DFT results

amorphous C0.84H0.16 (density 2.665 g/cm³); r2SCAN+rVV10 (remark: a learned potential made the glass; the glass is under strong stress; this method failed its lab check; its conductivities tend to be low); Allen-Feldman thermal conductivity at 300 K 1.82 W/(m K); thermal diffusivity at 300 K 0.929 mm²/s
amorphous Al46Ba20Mg19Si15 oxynitride with 16% N; r2SCAN+rVV10 (remark: a learned potential made the glass; this method failed its lab check; its conductivities tend to be low); Allen-Feldman thermal conductivity at 300 K 0.819 W/(m K); thermal diffusivity at 300 K 0.392 mm²/s
amorphous Ga20Ge44Se36; r2SCAN+rVV10 (remark: a learned potential made the glass; this method failed its lab check; its conductivities tend to be low); Allen-Feldman thermal conductivity at 300 K 0.271 W/(m K); thermal diffusivity at 300 K 0.172 mm²/s
amorphous Si0.39C0.25N0.36 (density 3.017 g/cm³); r2SCAN+rVV10 (remark: a learned potential made the glass; this method failed its lab check; its conductivities tend to be low); Allen-Feldman thermal conductivity at 300 K 1.46 W/(m K); thermal diffusivity at 300 K 0.681 mm²/s
amorphous Zn0.2Sn0.2O0.6; r2SCAN+rVV10 (remark: a learned potential made the glass; this method failed its lab check; its conductivities tend to be low); Allen-Feldman thermal conductivity at 300 K 0.836 W/(m K); thermal diffusivity at 300 K 0.316 mm²/s
amorphous B74N26 (density 3.061 g/cm³); r2SCAN+rVV10 (remark: a learned potential made the glass; the glass is under strong stress; this method failed its lab check; its conductivities tend to be low); Allen-Feldman thermal conductivity at 300 K 2.24 W/(m K); thermal diffusivity at 300 K 0.832 mm²/s
amorphous Al71La15Ba14 oxynitride with 32% N; r2SCAN+rVV10 (remark: a learned potential made the glass; this method failed its lab check; its conductivities tend to be low); Allen-Feldman thermal conductivity at 300 K 0.802 W/(m K); thermal diffusivity at 300 K 0.387 mm²/s
amorphous HfO2-La2O3 (28.2 mol% La2O3, balance HfO2); r2SCAN+rVV10 (remark: a learned potential made the glass; this method failed its lab check; its conductivities tend to be low); Allen-Feldman thermal conductivity at 300 K 0.772 W/(m K); thermal diffusivity at 300 K 0.333 mm²/s